Calculated properties

| Compound | Symmetry | System | Functional | Softest optical mode frequency at q = 0 (negative if unstable) [cm⁻¹] |
|---|---|---|---|---|
| RuIn3 | P42/mnm | -1% biaxial strain in the (110) plane | PET-OMAD-S+D3(BJ) (machine-learned potential) | 46.13 |
| MgMo2O4 | Fd-3m | at 9 GPa | r2SCAN | -541.9 |